DFT results

PBEsol gives ordered Cd0.6Zn0.4Se0.6S0.2Te0.2 (Cm) a transverse sound velocity vt of the polycrystalline aggregate of 1.876 km s⁻¹, a Debye temperature ΘD from the average sound velocity of 211.9 K and a reciprocal of the direction-averaged inverse hole effective mass of 0.495 m_0. r²SCAN gives Sr2Ag2CoO2S2 (I4/mmm) a transverse sound velocity vt of the polycrystalline aggregate of 2.685 km s⁻¹ and a Debye temperature ΘD from the average sound velocity of 345.4 K. PET-OMat-S (machine-learned potential) gives ordered Hf0.5Ti0.5Ta3Si2 (Amm2) a transverse sound velocity vt of the polycrystalline aggregate of 2.958 km s⁻¹ and a Debye temperature ΘD from the average sound velocity of 385.8 K. PET-OMat-S+D3(BJ) (machine-learned potential) predicts that BaAg2HfSe2S2 (C2) has a transverse sound velocity vt of the polycrystalline aggregate of 1.197 km s⁻¹ and a Debye temperature ΘD from the average sound velocity of 136.1 K.